With r2SCAN meta-GGA, we obtain for Ti2MnIn2S6 (space group C2/m) a mean nearest-neighbour (NN) distance of titanium for a coordination number of 6 of 2.451 Å.